Simulation summary

With r²SCAN, we obtain for La2 Mg1 O6 Zr1 in P2<sub>1</sub>/c, #14 (T = 300 K) an a-axis lattice thermal conductivity of 4.0 W m⁻¹ K⁻¹, a lattice thermal conductivity along the b axis of 3.4 W m⁻¹ K⁻¹ and a κ<sub>lat</sub> (c axis) of 4.0 W m⁻¹ K⁻¹.
Calculations on Ir4 Sn4 Sr3 in I-43m, #217 with r²SCAN yield a (1/ρ)(dρ/dT) at room temperature of 0.35 % per K, an electrical resistivity at 77 K of 26 μΩ-cm, a resistivity of a 8 nm nanowire along the most favorable of the three axes at room temperature of 190 μΩ-cm, a current-weighted MFP at room temperature of 4.1 nm, a Drude relaxation time at room temperature of 8.2 fs and an electronic part of the thermal conductivity at room temperature derived from the electrical resistivity via the W–F law of 5.5 W m⁻¹ K⁻¹.
Calculations on Fe4 P2 Sc1 in P4<sub>2</sub>/mnm, #136 with r²SCAN yield a one-dimensional rms displacement of Sc atoms at 0 K of 0.046 Å, a one-dimensional rms displacement of Fe atoms at 0 K of 0.043 Å and a one-dimensional rms displacement of P atoms at 0 K of 0.048 Å.
With r²SCAN, we obtain for Ca2 Cu1 O6 Ru1 in P2<sub>1</sub>/c, #14 (T = 600 K) a lattice thermal conductivity κ<sub>L</sub> of 2.6 W m⁻¹ K⁻¹, a κ<sub>L</sub> (isotopically pure) of 2.6 W m⁻¹ K⁻¹, a phonon thermal conductivity for a grain size of 100 nm of 2.3 W m⁻¹ K⁻¹, a lattice heat diffusivity of 0.73 mm²/s, a volumetric heat capacity at constant volume of 3.52 MJ/(m³ K) and a heat-capacity-weighted anharmonic phonon linewidth as a percentage of frequency of 6.3.
With r²SCAN, we obtain for Ag2 O7 P2 in C2/c, #15 (T = 300 K) a frequency at 50% cumulative lattice thermal conductivity for 100 nm grains of 56 cm^-1 and a frequency at 90% cumulative lattice thermal conductivity for 100 nm grains of 207 cm^-1.
Calculations on C54 TiSi<sub>2</sub> with r²SCAN yield an orientation-averaged linear CTE (1000 K) of 11.2 ×10⁻⁶ K⁻¹ and an orientation-averaged linear CTE (1300 K) of 11.3 ×10⁻⁶ K⁻¹.
With r²SCAN, we obtain for Cu3 S2 Se2 Ta1 in Cmm2, #35 a F<sub>vib</sub>(50 K) of 33 meV atom⁻¹, a F<sub>vib</sub>(100 K) of 28 meV atom⁻¹, a F<sub>vib</sub>(200 K) of 9 meV atom⁻¹, a F<sub>vib</sub>(298 K) of -21 meV atom⁻¹, a F<sub>vib</sub>(600 K) of -156 meV atom⁻¹ and a F<sub>vib</sub>(1000 K) of -394 meV atom⁻¹.
With r²SCAN, we obtain for walstromite (BaCa<sub>2</sub>Si<sub>3</sub>O<sub>9</sub>) (T = 600 K) an upper cut-off frequency enclosing 50% of the integrated spectral thermal conductivity κ(ω) of 52 cm^-1 and an upper cut-off frequency enclosing 90% of the integrated spectral thermal conductivity κ(ω) of 261 cm^-1.